With SG4, we obtain for the (010) surface plane of Ti₄CuSi₄ (titanium copper silicide) (space group C2/m) (3.6-Å-thick slab) a work function Φ of 3.98 eV.